Cu(100) whose terrace holds 3.9 Br atoms per nm², etch step *CuBr + *Br → CuBr2(g) (the Cu is an adatom, and takes Br from the terrace), 1.01 nm^2 surface supercell; r2SCAN+rVV10; interatomic Cu-Br distance in the activated complex (bond made by the reaction) 3.07 Å; Cu–Br separation at the saddle point (shortest of 4 bonds broken in the reaction) 2.46 Å; Cu–Br separation at the saddle point (longest of 4 bonds broken in the reaction) 3.07 Å; ω<sub>imag</sub> at the TS, lower bound on its absolute value 44 1/cm